formula & system & method & remark & stable charge with the Fermi level at the VBM of GaN [e] & stable charge with the Fermi level at the CBM of GaN [e] \\
\hline
missing O atom near the interface of a HfO$_{2}$ film on GaN(0001) & 2.1 Å into amorphous HfO$_{2}$ from interface 2 (N face, (000$\bar{1}$), of GaN), site bonded to 3 Hf & HISS & one site in one model; shallow levels aren't counted; a lower structure may be missing & 2 & 0.00 \\
H-decorated V_Ga near the Al$_{2}$O$_{3}$/GaN(0001) interface & 3.4 Å inside GaN from interface 1, Al$_{2}$O$_{3}$/GaN on the (0001) Ga face & HISS & one site in one model; shallow levels aren't counted; the defect moves or rebonds away from this site; includes a wider rearrangement of the stack & 5 & -2 \\